Simulation summary

Na₂NpN₃ (space group C2/m, #12) by HSE => theoretical band gap 2.05 eV
AgCrTaS₄ (space group Imma, #74) by HSE => theoretical band gap 0.00 eV
Tl2BiAuCl6 (space group P1) by HSE => theoretical band gap 3.14 eV
CsKUF₆ (space group P312, #149) by HSE => theoretical band gap 3.59 eV
ordered Rb₀.₂₅Na₀.₇₅CaCl₃ (space group Im-3, #204) by HSE => theoretical band gap 6.78 eV
ScMgNiGa (space group F-43m, #216) by HSE => theoretical band gap 0.00 eV
NaBiHgCl₆ (space group P-31c, #163) by r2SCAN+rVV10 => theoretical band gap 3.42 eV
AmCm₃(PO₄)₄ (space group Cm, #8) by r²SCAN => theoretical band gap 0.74 eV
BiMnSbO₆ (space group P-31c, #163) by HSE => theoretical band gap 2.43 eV
ordered Rb₀.₅Li₀.₅FeCl₄ (space group C2/m, #12) by HSE => theoretical band gap 3.54 eV
PbWF₅ (space group C2/c, #15) by HSE => theoretical band gap 2.64 eV
Cs4Cr2S5 (space group P-1) by r2SCAN+rVV10 => theoretical band gap 0.61 eV